First-principles data

the second transition state in the aqueous cleavage of the B-O bond of [B(OH)3-OSiH3]⁻ (a cluster model of borosilicate glass) by HF (3 further explicit waters, etchant at 1 mol/L, dissociative path; at this point: B-F forms) was studied in ωB97M-V/SMD//B3LYP-D4, where its IAO-derived charge of the boron center equals 0.92 e, its leaving O atom charge (IAO) equals -0.92 e and its Wiberg bond order (WBO) of the forming boron–fluorine bond equals 0.30.